Simulation summary

tetragonal AlCuGeSe4 (I-4), substitutional Hg impurity at the Al site, 1 of 5 replaced; DFT-PBE (remark: doubtful: it includes the strain energy of another functional's geometry); substitution energy: 2.32 eV
monoclinic Cs6S6SnZn (Cm), substitutional P impurity at the S site (site 2 of 4), 1 of 12 replaced; DFT-PBEsol; substitution energy: 2.48 eV
LaAl2Ge2 (P-3m1), Sb substituting for Ge, 1 in 12; DFT-PBEsol (remark: doubtful: it includes the strain energy of another functional's geometry); substitution energy: 0.48 eV
rhombohedral Ag4BiSbSr (R3m), substitutional Hg impurity at the Ag site (next to 9 Ag, 1 Bi, 3 Sb and 1 Sr), 1 of 16 replaced; PET-MAD-S 1.6 (machine-learned potential); substitution energy: 0.49 eV
monoclinic N2SZr2 (C2/m), substitutional Cl impurity at the S site, 1-in-7 doping, with +2.4% equibiaxial strain parallel to (11-20); DFT-PBEsol; substitution energy: 0.15 eV
YB4 (P4/mbm), Se substituting for B (site 2 of 3), 1 in 32; DFT-PBE (remark: doubtful: it includes the strain energy of another functional's geometry); substitution energy: 7.24 eV
hcp titanium, Sc at a substitutional site, 1 of 36 replaced; DFT-PBE; substitution energy: 0.22 eV
rhombohedral lead(II) fluoride (R-3m), substitutional Se impurity at the F site, 1-in-16 doping, with -3% equibiaxial strain parallel to (111); DFT (LDA) (remark: doubtful: it includes the strain energy of another functional's geometry); substitution energy: 6.63 eV
L12-ordered Au3Cu, substitutional Zn impurity at the Cu site, 1 of 8 replaced; MACE-MPA-0 (machine-learned potential); substitution energy: -0.45 eV
Mn4Al11 (P-1), Ge substituting for Al (site 3 of 6), 1 in 22; DFT-r2SCAN (remark: doubtful: it includes the strain energy of another functional's geometry); substitution energy: 0.53 eV
trigonal C2Mo3N2Nb (P3m1), substitutional B impurity at the C site (next to 6 Mo), 1 of 8 replaced; DFT (LDA) (remark: doubtful: it includes the strain energy of another functional's geometry); substitution energy: 0.31 eV
InSn (Pm-3m), Zn substituting for In, 1 in 16; DFT-r2SCAN (remark: doubtful); substitution energy: 0.21 eV
rhombohedral MgS3Zn2 (R3m), substitutional Al impurity at the Zn site (site 3 of 4), 1 of 16 replaced; DFT-PBEsol (remark: doubtful: it includes the strain energy of another functional's geometry); substitution energy: 0.92 eV
trigonal B2InN3 (P3m1), substitutional Sn impurity at the In site (site 2 of 2), 1 of 8 replaced; revPBE+D3(BJ) (remark: doubtful: it includes the strain energy of another functional's geometry); substitution energy: 0.19 eV
rhombohedral InN2Sc (R-3m), substitutional C impurity at the N site, 1 of 14 replaced; SevenNet-l3i5 (machine-learned potential); substitution energy: 2.00 eV
cubic In4P3Sb (P-43m), substitutional S impurity at the P site, 1 of 12 replaced; PET-OMat-S (machine-learned potential); substitution energy: -0.51 eV
tetragonal CuO2Sn (P4mm), substitutional Al impurity at the Cu site, 1 of 8 replaced; DFT-r2SCAN (remark: doubtful: it includes the strain energy of another functional's geometry); substitution energy: -4.70 eV
trigonal SSeW (P3m1), substitutional Cl impurity at the Se site (site 2 of 4), 1 of 12 replaced; DFT-PBE (remark: doubtful: it includes the strain energy of another functional's geometry); substitution energy: 1.00 eV
1H-AlCaSi, substitutional Sn impurity at the Si site, 1 of 8 replaced; DFT-r2SCAN; substitution energy: 0.29 eV
orthorhombic Ge6NbTa2 (C222), substitutional Ti impurity at the Ta site, 1 of 8 replaced; DFT-PBEsol (remark: doubtful: it includes the strain energy of another functional's geometry); substitution energy: -0.78 eV
WMo3S5Se3 (Pm), Bi substituting for Se (next to 3 Mo), 1 in 6; PBE+D3(BJ); substitution energy: 1.99 eV
SnSi3Ge4 (P-43m), Al substituting for Sn, 1 in 4; DFT-PBEsol (remark: doubtful); substitution energy: 0.01 eV
InAlNSb (R3m), Se substituting for Sb, 1 in 7; PET-MAD-S 1.6 (machine-learned potential); substitution energy: -1.71 eV
cubic C3Hf4N (Pm-3m), substitutional Nb impurity at the Hf site (next to 6 C), 1 of 16 replaced; DFT-PBE; substitution energy: 0.70 eV